First-principles data

PBE+U gives LiVOF2 (C2/c) a lattice constant a of 9.755 Å, a lattice constant b of 8.900 Å, a lattice constant c of 5.320 Å and a β of the conventional cell of 98.60 °.